First-principles data

Compound; Symmetry; Case; observed; Theory; Remark; Result
ferroelectric LiTaO3; R3c; As substituting for Ta, 1 in 8; -; HSE06; doubtful: it includes the strain energy of another functional's geometry; ΔE_sub 6.87 eV
LaScSe2; R-3m; (11-20) surface, 7.9 Å film; -; r²SCAN+D3(BJ)+SOC; -; workfunction 2.66 eV
ordered Ta0.5Nb0.5Ge2(110) surface; #12; 9.4 Å thin film; -; HSE06; -; density of states N(E) averaged over approximately E_F ± 0.2 eV 0.419 states/eV per atom
Hf2Ni2AlSb; #43; zirconium substituting for hafnium, substituted fraction x = 1/8; -; HSE06; doubtful: it includes the strain energy of another functional's geometry; ΔE_sub -0.18 eV
Nb3Rh(110) surface; #225; 9.0 Å thin film; -; r²SCAN; -; workfunction 4.51 eV
CsCuCdS2; #67; -; -; r²SCAN+rVV10; doubtful; average electron effective mass 0.41 m_e
Ti6PtGe2; #189; -; -; r²SCAN+SOC; -; density of states N(E) averaged over approximately E_F ± 0.2 eV 0.866 states/eV per atom
Au4Ag3Bi; Pmma; neutral Ag vacancy (site 3 of 3), 32-atom cell; -; r²SCAN; doubtful; density of states N(E) averaged over approximately E_F ± 0.4 eV 0.269 states/eV per atom
Au4CuGa(010) surface; #65; 10.9 Å thin film; -; HSE06; doubtful: it includes the strain energy of another functional's geometry; surface energy 0.83 J/m²
ordered V3W0.5Mo0.5; #123; neutral vacant vanadium site (site 2 of 3), 32-atom supercell, referenced to the pure elements; -; PET-OMat-S (machine-learned potential); -; defect formation enthalpy ΔH_f 2.71 eV
YNiIn2; Cmcm; (001) surface, 7.3 Å film; -; r²SCAN; -; surface energy 1.38 J/m²
bcc molybdenum; -; -; shear modulus = 119.49 GPa (298 K), Young's modulus = 324 GPa (wire), C11 = 460 GPa (single crystal, 293 K, ultrasonic), C12 = 176 GPa (single crystal, 293 K, ultrasonic), C44 = 110 GPa (single crystal, 293 K, ultrasonic); PBEsol; -; "density of states N(E) averaged over approximately E_F ± 0.4 eV 0.680 states/eV per atom; G_VRH 123.5 GPa; Young's modulus (Voigt–Reuss–Hill average) 323.0 GPa; single-crystal elastic constant C11 490.0 GPa; single-crystal elastic constant C12 174.9 GPa; single-crystal elastic constant C44 104.9 GPa"